DFT results

Formula; Space group; System; Method; Remark; Result
orthorhombic Pb₅SSe₂Te₂; #42; bromine-on-tellurium substitution (Br(Te)) (site 1 of 2), 1/6 substitution; AM05; doubtful: it includes the strain energy of another functional's geometry; substitution energy E_sub -0.3 eV
triclinic In₆AlGaSe₆S₂; #1; -; rev-vdW-DF2; -; ΔHf -0.5 eV/atom
monoclinic Rb₄K₂AsP; #12; -; MACE-MPA-0 (machine-learned potential); -; "Voigt–Reuss–Hill shear modulus 7.61 GPa; E_Hill 19.43 GPa; highest zone-center phonon frequency of the computed cell 163.5 cm^-1; mixing energy relative to Rb₂KAs and Rb₂KP in the P63/mmc structure 0.392 meV/atom; ν_VRH 0.277; longitudinal acoustic velocity (polycrystalline average) 3.018 km s⁻¹"
monoclinic Sr₂WAgO₆; #12; neutral interstitial hydrogen atom (Hᵢ), 30-atom cell, chemical potentials of the pure elements; BEEF-vdW; doubtful: it includes the strain energy of another functional's geometry; formation enthalpy -0.8 eV
YBr3; -; neutral Br vacancy in a sheet, 32-atom cell; r²SCAN; doubtful: the cell's symmetry or starting geometry may have kept it from a lower structure; work function 3.4 eV
triclinic ScHf₅N₅; #2; neutral native nitrogen interstitial (Nᵢ), 33-atom cell, chemical potentials of the pure elements; r²SCAN+SOC; doubtful: it includes the strain energy of another functional's geometry; formation enthalpy -3.7 eV
tetragonal barium tungstate; -; lutetium-on-barium substitution (Lu(Ba)), 1/4 substitution; LDA+U; doubtful; "net magnetic moment of the simulation cell (spin only) 0.410 μB; maximum site-projected spin moment 0.253 μB"
monoclinic Ba₃Zn₄Ge₂; #12; -; PET-MAD-S 1.6 (machine-learned potential); -; bulk modulus K 38 GPa
triclinic GeSiC; #1; neutral silicon-on-germanium antisite defect (Si(Ge)) (site 4 of 4), 48-atom supercell; r²SCAN+SOC; -; density of electronic states g(E) within roughly 0.4 eV on either side of the Fermi level 0.138 states/eV per atom
orthorhombic Mg₂BiVO₆; #63; chlorine-on-oxygen substitution (Cl(O)) (4-fold site), 1/24 substitution; r²SCAN; -; "net magnetic moment of the simulation cell (spin only) 1 μB; maximum site-projected spin moment 0.381 μB"
tetragonal Ba₂TaRuO₆; #123; phosphorus-on-oxygen substitution (P(O)) (next to 2 Ta), 1/24 substitution; r²SCAN+rVV10; -; "density of electronic states g(E) within roughly 0.4 eV on either side of the Fermi level 0.238 states/eV per atom; spin polarization near the Fermi level -65.24 %; net magnetic moment of the simulation cell (spin only) 5 μB; maximum site-projected spin moment 0.804 μB"
monoclinic CdZn₃Se₄; #8; copper-on-cadmium substitution (Cu(Cd)), 1/4 substitution; HSE; -; calculated HOMO-LUMO gap 0.000 eV
hexagonal Ti₃Se₄; #176; -; HSE12; -; density of electronic states g(E) within roughly 0.4 eV on either side of the Fermi level 0.293 states/eV per atom
monoclinic K₂PbSeTe; #11; -; LDA; -; directional harmonic mean hole mass ⟨1/mh*⟩⁻¹ 0.647 mₑ
Ti3Pt; Pm-3n; Ta substituting for Ti, 1 in 24; r²SCAN; -; "length of lattice vector a 5.028 Å; average nearest-neighbor distance at the 14-coordinate dopant site 2.930 Å; per-atom volume change ΔV/V0 0.326 %"
rhombohedral Pt₃PdS₈; #166; sheet, 1-layer-thick film; LDA; -; calculated smallest valence-to-conduction band gap at the same k-point 1.409 eV
tetragonal Nb₅Se₄; #87; tantalum-on-niobium substitution (Ta(Nb)) (12-fold site), 1/15 substitution; r²SCAN; -; "length of lattice vector a 9.945 Å; c lattice constant 3.449 Å; average nearest-neighbor distance at the 12-coordinate dopant site 2.873 Å; per-atom volume change ΔV/V0 0.000 %"
tetragonal Sr₂MnSi₂O₇; #113; -; r²SCAN+rVV10; -; maximum site-projected spin moment 4.200 μB
orthorhombic ScZnIn₂(001) slab; #63; film thickness 9.9 Å; r²SCAN; -; calculated electronic band gap 0.0 eV
monoclinic Sc₃Ag₂Ga₄(110) slab; #12; film thickness 11.8 Å; HSE; doubtful: it includes the strain energy of another functional's geometry; surface formation energy 1.2 J m⁻²
monoclinic K₃TaNb₂O₉; #6; -; r²SCAN; -; "length of lattice vector a 4.028 Å; b lattice parameter 3.976 Å; c lattice constant 12.09 Å"
tetragonal Sc₅ZrAu₄; #123; -; SevenNet-l3i5 (machine-learned potential); -; lowest zone-center optical phonon frequency (negative if imaginary) 27.47 cm^-1
RuIr3Co; -; (001) film, about 10 Å thick (on the ordered crystal's own axes), with Ni for the outermost Ir; GGA-PBEsol; -; "average nearest-neighbor distance 2.552 Å; out-of-plane distance between the outermost atoms 8.042 Å; separation between a replacement atom and the closest atom in the rest of the thin film 2.552 Å"
Ti2CuSn; P4/mmm; -; HSE; -; density of electronic states g(E) within roughly 0.4 eV on either side of the Fermi level 0.703 states/eV per atom